Within HSE06 on r2SCAN geometries, an O atom (bonded to 2 In and 1 Ga; 3.21 Å from the defect) at an O vacancy (charge +2; the missing O was bonded to 2 In and 1 Ga; nearest metals Ga at 2.0 Å, In at 2.4 Å, Zn at 2.8 Å, Ga at 2.8 Å and In at 2.8 Å) in low-density amorphous structure of InGaZnO₄ at 4.75 grams per cubic centimetre (remark: such values missed their lab check; a learned potential made the glass; includes a lasting rearrangement of the glass) is found to have a ¹⁷O quadrupole coupling C_Q (eQV_zz/h) of 5.84 MHz.